Computed values

Calculations on Pb2RuTiO6 [I4/m] with SCAN yield a net spin moment of 0.20 Bohr magnetons per atom.

Calculations on Ca5Fe4NO13 [Pm] with r²SCAN yield a net spin moment of 0.03 Bohr magnetons per atom.

Calculations on HfMnPb2Si2 [C2/m] with optB88-vdW yield a net spin moment of 0.55 Bohr magnetons per atom.

Calculations on Sr2TiRuO6 [I4/m] with PBEsol yield a net spin moment of 0.19 Bohr magnetons per atom.

Calculations on Ta2RuFe [P4/mmm] with PBEsol yield a net spin moment of 0.34 Bohr magnetons per atom.

With r²SCAN, we obtain for NaBaCrO3 [Cmce] a net spin moment of 0.00 Bohr magnetons per atom.

Calculations on La3Ni3P7 [Amm2] with PBE yield a net spin moment of 0.00 Bohr magnetons per atom.

With revTPSS, we obtain for IrCo3 [P-6m2] (-2% biaxial strain in the (0001) plane) a net spin moment of 1.32 Bohr magnetons per atom.

With LDA (VWN), we obtain for V4CN3 [Cmmm] (on the lattice of Nb4CN3) a net spin moment of 0.00 Bohr magnetons per atom.

Calculations on ordered MnSe0.5Te0.5 [P2/m] with revTPSS yield a net spin moment of 0.00 Bohr magnetons per atom.

Calculations on NiBr2 [R-3m] (+0.8% biaxial strain in the (0001) plane) with LDA yield a net spin moment of 0.67 Bohr magnetons per atom.

With SCAN, we obtain for CsRbMnH6 [F-43m] (on the lattice of CsKMnH6) a net spin moment of 0.33 Bohr magnetons per atom.